Computed values

Crystal, Space group, Method, Reaction energy for HF release by water vapor [eV per HF]
Cs2LaF5, Pnma, PBE0, 0.98